First-principles data

At the optB88-vdW//rev-vdW-DF2 level, the reaction NH3* → NH2* + H* on Mo(321) precovered with 1.2 PhEt per nm² (1.67 nm² cell, PhEt: ethylbenzene) (remark: the same calculation in rev-vdW-DF2 missed its lab check on clean surfaces' barriers; any barrier to entering the layer is left out) shows an ETS − E(gas-phase reactant) of -0.44 eV.
According to HISS, W at an interstitial site in alpha-aluminium oxide in R-3c (total magnetic moment 1 μB for q = +1 and 0 μB for q = 0) (remark: such values missed their lab check) has a vertical transition energy for radiative electron capture, initial charge state +1 of 1.25 eV, a Franck-Condon photoionization energy for electron release from charge 0 of 3.53 eV, a photon energy of vertical emission on hole capture at charge 0, if radiative of 5.92 eV and a vertical photoionization energy for hole emission from charge state +1 of 8.19 eV.
According to HSE06 on r²SCAN geometries, an O atom (bonded to 1 In, 1 Ga and 1 Zn; 1.80 Å from the defect) at interstitial H (charge +1; as a hydroxyl; nearest metals Zn at 2.3 Å, In at 2.6 Å, Ga at 2.8 Å, Zn at 2.9 Å and Ga at 2.9 Å) in amorphous In-Ga-Zn oxide (In:Ga:Zn = 1:3:2) (remark: such values missed their lab check; a learned potential made the glass; includes a lasting rearrangement of the glass) has a C_Q (e²qQ/h) of ¹⁷O of 3.94 MHz.
At the r²SCAN+rVV10 level, Si at an interstitial site in GeAsSe in Pnna (remark: the spin is unsure; a lower state may be missing) shows a Si site-projected magnetic moment inside the PAW augmentation sphere, defect charge -1 of 0.04 μB.